DFT results

C_Si–H complex near the SiO₂/4H-SiC(11-20) interface, 2.3 Å into the 4H-SiC from interface 1 | DFT-r2SCAN (remark: one site in one model; its depth differs with its charge; not checked against measurements) | binding energy (positive if bound) relative to interstitial H 6.8 Å into the 4H-SiC, Fermi level at the VBM of 4H-SiC: 1.71 eV